formula	case	method	remark	result
O at the Σ7 [-111] symmetric tilt boundary with a (321) boundary plane in bcc Mo	1 solute atom per 0.93 nm²	DFT (r2SCAN)	only its sign was checked against measurements	Rice-Wang embrittlement energy per solute atom, signed negative for embrittlers and positive for cohesion enhancers, solute not redistributed after cleavage -1.45 eV; areal change in separation energy caused by the solute, with no solute rearrangement to other sites on the fracture surface -0.25 J/m^2
Se at the Σ5 (310)[001] symmetric tilt grain boundary in fcc Cu	one solute atom per 0.81 nm²	RPBE	only its sign in r2SCAN was checked against measurements	Rice-Wang embrittlement energy per solute atom, signed negative for embrittlers and positive for cohesion enhancers, solute not redistributed after cleavage -1.66 eV